DFT-r2SCAN predicts that monoclinic V11IrMg6O36 (Cm) (no spin) has a volume per atom of 11.2 Å3/atom.
DFT-r2SCAN gives cubic CuW48Ta15 (Im-3m) (no spin) a volumetric mass density of 18.54 g/cm^3, an atomisation energy per atom of 7.96 eV per atom and an electronic density of states at the Fermi level N(EF) of 0.431 per eV per atom.
DFT-r2SCAN gives a (100)-oriented surface of tetragonal AlLiGe2P4 (I-4) an ionization potential (IP) of 5.03 eV.
r2SCAN+rVV10 gives monoclinic Au3Pt7Se20 (C2/m) a magnetic moment per atom of 0.00 μB/atom.
DFT (LDA) gives rhombohedral WSc7N9 (R3) a B0 of 213 GPa.
DFT-r2SCAN gives a (103)-oriented surface of tetragonal Cd4Te3S (I-42m) a surface formation energy of 0.43 J/m2.
DFT-r2SCAN gives a neutral tellurium vacancy (VTe) in Chevrel-phase Mo3Te4 a vacancy-induced change in total magnetic moment of 0.00 μB.
rev-vdW-DF2 predicts that tetragonal W2Ge (P4/nmm) has a calculated bandgap energy of 0.00 eV.